Calculated properties

Calculations on the band of the bend of OH bonded to Si (one mode per cell) at the reacting site before the step Hf-O-H* + InMe3 → Hf-O-InMe2* + CH4 (earlier: HfCl4 binds at O-H and loses Cl as HCl, then H2O replaces the grafted group's Cl with OH, releasing HCl (three times)) on α-cristobalite SiO2(101) slab bearing 4.9 single silanols (≡Si-OH) per square nanometer of surface (supercell cross-section 1.6 nm²) with r2SCAN+rVV10 (remark: such values missed their lab check in r2SCAN+rVV10) yield a harmonic frequency of 1087 cm-1 and a harmonic vibrational frequency upon H-to-D isotopic substitution of 808 cm-1.